crystal	space group	system	functional	remark	substitution energy [eV]
Ag<sub>5</sub>Sc	P4/mmm	Cu incorporated on the Ag sublattice (next to 10 Ag), 1 out of 20	HSE06 hybrid DFT	-	0.26
Ni2GaGeO6	R3	In substituting for Ga, 1 in 4	DFT-LDA	doubtful: it includes the strain energy of another functional's geometry	1.16
Co<sub>4</sub>TaZr	F-43m	Ir incorporated on the Co sublattice, 1 out of 16	r2SCAN+rVV10	-	-0.93
2Ha-TaSe<sub>2</sub>	-	Te incorporated on the Ta sublattice, 1 out of 8	optB88-vdW	doubtful: it includes the strain energy of another functional's geometry	3.75
delafossite CuLaO<sub>2</sub>	R-3m	vanadium incorporated on the Cu sublattice, 1 out of 8	r2SCAN meta-GGA	-	0.04
Pd<sub>2</sub>B	Pnnm	P incorporated on the B sublattice, 1 out of 8	PET-OMAD-S (machine-learned potential)	-	0.01
FeAl6	Cmcm	As substituting for Fe, 1 in 4	MACE-MPA-0 (machine-learned potential)	-	2.67
CuTlS	P4/nmm	N incorporated on the S sublattice, 1 out of 8	rVV10	-	2.41
TiBaO<sub>3</sub>	C222<sub>1</sub>	Lu incorporated on the Ba sublattice (site 1 of 2), 1 out of 6	mBEEF	doubtful: it includes the strain energy of another functional's geometry	1.17
MoV<sub>2</sub>TaO<sub>6</sub>	P1	F incorporated on the O sublattice (site 2 of 2), 1 out of 18	r2SCAN meta-GGA	doubtful	1.42
ordered InP<sub>0.5</sub>As<sub>0.5</sub>	P4/mmm	Se incorporated on the As sublattice, 1 out of 8	r2SCAN+SOC	doubtful: it includes the strain energy of another functional's geometry	-1.22
tetrataenite (FeNi)	-	Cd incorporated on the Fe sublattice, 1 out of 16	r2SCAN meta-GGA	doubtful: it includes the strain energy of another functional's geometry	1.28
TiCuAg<sub>2</sub>S<sub>4</sub>	I-42m	Sc incorporated on the Ti sublattice, 1 out of 4	SevenNet-l3i5 (machine-learned potential)	-	0.06
ZrPt2Ag	I4/mmm	Cu substituting for Pt, 1 in 16	DFT (PBEsol)	-	1.35
Cu<sub>2</sub>CaO<sub>3</sub>	Pmmn	Cr incorporated on the Ca sublattice, 1 out of 8	r2SCAN meta-GGA	doubtful	1.37
Zr5TiN6	P-3m1	Sn substituting for Ti, 1 in 4	HSE06 hybrid DFT	-	6.69
SnGe<sub>5</sub>SeTe<sub>5</sub>	Pm	Bi incorporated on the Sn sublattice, 1 out of 4	DFT-LDA	doubtful: it includes the strain energy of another functional's geometry	0.67
Al<sub>2</sub>Fe	P4/mmm	Ru incorporated on the Fe sublattice, 1 out of 8	SCAN+rVV10	doubtful: it includes the strain energy of another functional's geometry	-0.97
Ga<sub>3</sub>BP<sub>4</sub>	P-4m2	Hg incorporated on the Ga sublattice (site 2 of 2), 1 out of 12	GAM	-	2.52
Mg2Pb3S5	C2/m	Na substituting for Mg, 1 in 6	DFT (PBEsol)	doubtful	1.09
C15 NbCr2	Fd-3m	V substituting for Cr, 1 in 16	DFT (PBEsol)	-	-0.23
beta-InSe	P63/mmc	Mo substituting for Se, 1 in 16	r2SCAN+rVV10	-	5.31
Nb2SC MAX phase	P63/mmc	Te substituting for S, 1 in 8	r2SCAN meta-GGA	-	2.70
Sn<sub>2</sub>GeSi<sub>11</sub>	P1	As incorporated on the Sn sublattice (next to 2 Si and 2 Sn), 1 out of 4	r2SCAN meta-GGA	-	-0.29
IrZr<sub>10</sub>Sb<sub>5</sub>	C2	Ta incorporated on the Zr sublattice (site 4 of 6), 1 out of 20	DFT (PBEsol)	-	1.26
GeBi<sub>2</sub>Te<sub>4</sub>	R-3m	Sc incorporated on the Ge sublattice, 1 out of 4	vdW-DF3-opt2	doubtful: it includes the strain energy of another functional's geometry	-2.11
Sc<sub>2</sub>Ba<sub>2</sub>O<sub>5</sub>	Cm	F incorporated on the O sublattice (4-fold site), 1 out of 20	DFT (PBEsol)	doubtful: the cell, or its vacuum, may be too small for this result	0.63
monoclinic NbYO<sub>4</sub>	-	Mn incorporated on the Y sublattice, 1 out of 4	OFR2	doubtful: it includes the strain energy of another functional's geometry	6.82
ZnNiGd	P31m	Al incorporated on the Ni sublattice (9-fold site), 1 out of 9	DFT (PBEsol)	-	0.58
ZrBaO<sub>3</sub>	I4/mcm	H incorporated on the O sublattice (6-fold site), 1 out of 24	DFT-LDA	doubtful: it includes the strain energy of another functional's geometry	5.65
GaTa<sub>2</sub>C MAX phase	-	Ag incorporated on the Ta sublattice, 1 out of 16	rev-vdW-DF2	doubtful: it includes the strain energy of another functional's geometry	3.14
MoTa<sub>4</sub>SSe<sub>9</sub>	Cm	Sb incorporated on the Se sublattice (site 9 of 9), 1 out of 27	HSE06+D3(BJ)	doubtful: this method may have relaxed the cell to another structure than the given one	1.83